Calculated properties

With r2SCAN+rVV10, we obtain for a shorted metal-insulator-metal capacitor with RuAl(110) electrodes and a wurtzite AlN(0001) dielectric (8 cation layers in the film, RuAl (CsCl prototype) strained to the film's in-plane lattice, sharp-interface monodomain model, layers indexed from tail to head of P) (remark: not checked against measurements; the electrode is strained by up to 6.2%; an electrode reconstructed) a mean cation Bader charge in cation plane 7 of 2.39 e and a mean cation Bader charge in cation plane 8 of 2.21 e.
Calculations on a shorted SrRuO3(001)/BaTiO3(001)/SrRuO3(001) MFM stack (tetragonal P4mm ferroelectric, SrO electrode termination) (17 cation planes thick, ending in TiO2, cubic perovskite SrRuO3 strained to fit the film, abrupt single-domain model, with Hf in place of all the outermost cations at its top interface, polarized toward the top interface, planes counted from the interface that the polarization points away from) with r2SCAN+rVV10 (remark: not checked against measurements) yield a mean cation Bader charge in cation plane 7 of 2.30 e, a mean cation Bader charge in cation plane 8 of 1.56 e, a mean cation Bader charge in cation plane 9 of 2.30 e, a mean cation Bader charge in cation plane 10 of 1.56 e, a mean cation Bader charge in cation plane 11 of 2.30 e and a mean cation Bader charge in cation plane 12 of 1.56 e.
With r2SCAN+rVV10, we obtain for a short-circuited W(110)/Hf0.5Zr0.5O2(001)/W(110) capacitor with a polar Pca2_1 film (8 cation planes thick, ordered alloy, bcc W strained to fit the film, abrupt single-domain model, polarization counted from cubic fluorite, with 1/2 N added for each outermost cation at its top interface, polarized away from the top interface, planes counted from the interface that the polarization points away from) (remark: not checked against measurements) a mean cation Bader charge in cation plane 7 of 2.66 e and a mean cation Bader charge in cation plane 8 of 2.29 e.
Calculations on a capacitor stack at 0 V (film: wurtzite GaN (0001), both electrodes: B-terminated TiB2 (0001)) (8 cation layers in the film, TiB2 (AlB2 prototype) strained to the film's in-plane lattice, sharp-interface monodomain model, layers indexed from tail to head of P) with r2SCAN+rVV10 (remark: not checked against measurements; the electrode is strained by up to 5.2%) yield a mean cation Bader charge in cation plane 7 of 1.62 e and a mean cation Bader charge in cation plane 8 of 1.44 e.
Calculations on a wurtzite-phase Al0.67Sc0.33N(0001) layer between two platinum (111) contacts held at the same potential (8 cation planes thick, ordered alloy with zigzag chains of the rarer cation, fcc Pt strained to fit the film, abrupt single-domain model, with 1/3 N removed for each outermost cation at its top interface, polarized toward the top interface, planes counted from the interface that the polarization points away from) with r2SCAN+rVV10 (remark: not checked against measurements) yield a mean cation Bader charge in cation plane 7 of 2.23 e and a mean cation Bader charge in cation plane 8 of 2.07 e.
With r2SCAN+rVV10, we obtain for a wurtzite-phase Al0.67Sc0.33N(0001) layer between two aluminum (111) contacts held at the same potential (8 cation monolayers, alloy ordered with zigzag chains of the minor cation, misfit taken up by straining the fcc Al, atomically abrupt interfaces, no domain walls, numbering starts at the interface with negative polarization charge) (remark: not checked against measurements; an electrode reconstructed) a mean cation Bader charge in cation plane 7 of 2.23 e and a mean cation Bader charge in cation plane 8 of 2.06 e.
Calculations on the short-circuited MoSi2/o-Hf0.5Zr0.5O2/MoSi2 heterostructure (polar Pca2_1 phase, Si-terminated electrodes, all layers (001)-oriented) (8 cation planes thick, ordered alloy, tetragonal MoSi2 strained to fit the film, abrupt single-domain model, polarization counted from cubic fluorite, planes counted from the interface that the polarization points away from) with r2SCAN+rVV10 (remark: not checked against measurements) yield a mean cation Bader charge in cation plane 7 of 2.67 e and a mean cation Bader charge in cation plane 8 of 2.40 e.
With r2SCAN+rVV10, we obtain for a wurtzite-type Al0.67Sc0.33N(0001) capacitor with Ir-terminated IrAl(001) electrodes at zero bias (8 cation planes thick, ordered alloy with zigzag chains of the rarer cation, CsCl-type IrAl strained to fit the film, abrupt single-domain model, planes counted from the interface that the polarization points away from) (remark: not checked against measurements; the electrode is strained by up to 5.7%) a mean cation Bader charge in cation plane 7 of 2.22 e and a mean cation Bader charge in cation plane 8 of 2.16 e.